Calculated properties

MgMn₄S₆ [No. 148] by GGA-PBEsol -> E_f -0.7 eV/atom
AuSbSn₂Te₅ [No. 156] by optB88-vdW (remark: doubtful: it includes the strain energy of another functional's geometry) -> E_f -0.1 eV/atom
S₂Se₂SnZr [No. 6] by PET-MAD-S 1.6 (machine-learned potential) (remark: doubtful: it includes the strain energy of another functional's geometry) -> E_f -1.0 eV/atom
Ga₃InO₆ [No. 155] by GGA-PBEsol -> E_f -1.9 eV/atom